First-principles data

At the PBEsol level, copper indium aluminum oxide (Cu2InAlO4) [P-3m1, trigonal] shows a ΔEf of -1.57 eV per atom.
At the PW91 level, silver tin fluoride (AgSnF6) [P-1, triclinic] (remark: doubtful: it includes the strain energy of another functional's geometry) shows a ΔEf of -1.94 eV per atom.
According to PET-OMAD-S (machine-learned potential), HfNb2Si3 [Cmmm] has a ΔEf of -0.44 eV per atom.
According to PET-OMat-S (machine-learned potential), Ag3Ca3P2Sb [P-6, hexagonal] has a ΔEf of -0.71 eV per atom.
At the PBE level, Ga2Al2N3P [P3m1] shows a ΔEf of -0.65 eV per atom.
According to PBEsol, rhodium platinum oxide (RhPtO4) [Pmmm, orthorhombic] (remark: doubtful: it includes the strain energy of another functional's geometry) has a ΔEf of -0.71 eV per atom.
At the SCAN level, iridium cobalt germanide (IrCoGe2) [P21, monoclinic] (remark: doubtful: it includes the strain energy of another functional's geometry) shows a ΔEf of -0.16 eV per atom.
At the revTPSS level, the Mg-Tl-Al compound Mg10TlAl [C2, monoclinic] (remark: doubtful: it includes the strain energy of another functional's geometry) shows a ΔEf of 0.00 eV per atom.
At the PBEsol level, NiAs-type CrTe [P63/mmc] shows a ΔEf of 0.06 eV per atom.
According to PBEsol, Ga6Sb5Bi [P-4m2, tetragonal] (remark: doubtful: it includes the strain energy of another functional's geometry) has a ΔEf of -0.08 eV per atom.
At the PBEsol level, ruthenium lead silicide (Ru4PbSi3) [R3, rhombohedral] shows a ΔEf of -0.25 eV per atom.
According to r2SCAN, Sn2CGe [P-4m2, tetragonal] has a ΔEf of 0.62 eV per atom.
According to PET-OMAD-S (machine-learned potential), SnPb4SeTe4 [R3m, rhombohedral] has a ΔEf of -0.38 eV per atom.
According to PBE, Ga2In3P4As [R3m, rhombohedral] has a ΔEf of -0.28 eV per atom.
According to PBEsol, vanadium cobalt silicide (VCoSi) [F-43m, cubic] has a ΔEf of -0.60 eV per atom.
According to PET-OMAD-S (machine-learned potential), Si7C3 [R3m] has a ΔEf of 0.17 eV per atom.
At the PBE level, the Mo-Ag compound MoAg [Pmma, orthorhombic] (remark: doubtful: it includes the strain energy of another functional's geometry) shows a ΔEf of 0.53 eV per atom.
At the PBEsol level, Sr2TiMnO6 [P4/mmm] (remark: not the ground state) shows a ΔEf of -2.82 eV per atom.
At the AM05 level, titanium tantalum vanadium silicide (TiTaVSi6) [P2, monoclinic] shows a ΔEf of -0.66 eV per atom.
At the PET-MAD-S 1.6 (machine-learned potential) level, strontium calcium zinc arsenide (SrCa3Zn2As4) [Amm2, orthorhombic] shows a ΔEf of -1.02 eV per atom.
At the SevenNet-0 (machine-learned potential) level, scandium indium nitride (ScInN2) [R-3m, rhombohedral] shows a ΔEf of -0.85 eV per atom.
At the optB86b-vdW level, Pt2HgSe3 [P-3m1] (remark: doubtful: it includes the strain energy of another functional's geometry) shows a ΔEf of -0.34 eV per atom.
According to LDA, AsNbO4 [Cmmm, orthorhombic] has a ΔEf of -2.17 eV per atom.
At the PBE level, Hf2ZrSiSe8 [Cm] shows a ΔEf of -0.90 eV per atom.